Computed values

## an antiparallel bilayer of boron phosphide on MoS2 in AbA Ac stacking, sites lettered from the bottom, anions in capitals, strained to a common lattice
HSE06-D3(BJ) on r²SCAN+rVV10 geometries results
remark: not checked against measurements; sensitive to the layer spacing, which this method didn't relax
energy relative to AbA Ba stacking: 37.41 meV per unit cell

## antiparallel bilayer of boron phosphide on WS2 in AbA Ac stacking, sites lettered from the bottom, anions in capitals, strained to a common lattice
r²SCAN+rVV10 results
remark: not checked against measurements
energy relative to AbA Ba stacking: 25.48 meV per unit cell
interlayer spacing d (between the facing atomic planes): 3.775 Å
Δφ (electrostatic potential in vacuum, above minus below): 71.6 mV